Computed values

Formula; Symmetry; Functional; Remark; Calculated smallest direct gap [eV]
Sn6Se5Te; C2/m; BLYP; doubtful: the gap is so narrow that the bands may be crossed or inverted; 0.133
HfOS (hafnium oxysulfide); P4/nmm; LDA; -; 0.971